With r2SCAN, we obtain for Ge2As2S7 (Pba2) a magnetic moment of 0.00 μB/atom.
With r2SCAN, we obtain for HgAl2SiSb4 (I-4) a volume of 29.9 Å3/atom.
Calculations on zircon-type yttrium orthovanadate with r2SCAN+U yield a calculated smallest valence-to-conduction band separation at the same k-point of 3.37 eV. In experiments on it, the band gap is 3.8 eV.
With r2SCAN+rVV10, we obtain for titanium pyrophosphate (TiP2O7) (Pba2) a mass per unit volume of 2.78 g/cm3, a formation energy with respect to competing phases of 116 meV atom⁻¹ and a cohesive energy of the solid of 5.80 eV atom⁻¹. Experimentally, TiP2O7 (cubic, Pa-3) has a density of 3.106 g/cm³ (x-ray data).
With r2SCAN, we obtain for LaAgCd10 (I41/amd) a compression modulus of 66 GPa.
With r2SCAN, from the optical spectrum, we obtain for In8Hf2O15 (C2/c) (wavelength: 633, thickness: 10) an intraband plasma energy ħω_p of 2.68 eV.
Calculations on Ta2NiSe6 (P-3m1) with r2SCAN+rVV10 yield a formation energy per atom of -0.73 eV atom⁻¹.
With r2SCAN, we obtain for Mg4Al2Te7 (C2) a modulus of rigidity of 14 GPa and an E-modulus of 37 GPa.
With r2SCAN, we obtain for the (101) surface of RbBa2TiO4F (I4/mcm) a VBM depth below vacuum of 5.14 eV.
With PBEsol, we obtain for CaTiTa3V2Co2Ru4Sb7 (R3m) a calculated smallest valence-to-conduction band separation at the same k-point of 0.55 eV.
Calculations on KAsP2O7 (P-1) with r2SCAN yield a volume of 13.6 Å3/atom.
With r2SCAN+rVV10, we obtain for the (0001) surface of Hg2Ta3Se6 (P3m1) a surface energy γ of 0.20 J/m^2.
Calculations on MoO2F2 (R3c) with evGW0 yield a calculated band gap of 6.49 eV.
Calculations on Ba4La4AlTi7O21N3 (P1) with Meep, on r2SCAN with the gap of HSE06 yield a WGP ER (λ = 193 nm) of 47.5 dB and an optical transmission through the wire-grid polarizer (WGP) at 193 nm of 28 %.
Calculations on Ag3CuSi2Te6 (P1) with AMSET without the carriers' screening of phonons (r2SCAN's bands fitted to HSE06's, with spin-orbit coupling) yield a polar optical phonon (POP) fraction of intrinsic hole scattering at room temperature of 90 %, a p-type power factor anisotropy at room temperature (AMSET, best-axis peak over worst-axis value at the same doping) of 4.4, an AMSET best-axis power factor S²σ at optimal hole doping at room temperature of 21.7 μW/(cm K²), an AMSET-predicted p-type electrical conductivity at a carrier density of 10¹⁹ cm⁻³ and T = 300 K of 205 S/cm and a μ_p from AMSET at room temperature and 10¹⁹ holes/cm³ of 128 cm2/V·s.
Calculations on CsRbIr2Ta2O12 (Imm2) (temperature: 300) with r2SCAN yield a τ_4ph⁻¹/τ_tot⁻¹ for heat-carrying modes (r2SCAN-BTE, T = 300 K) of 14.4 % and a mean free path above which phonons carry half of the heat at room temperature (Boltzmann transport, r²SCAN) of 6.3 nm.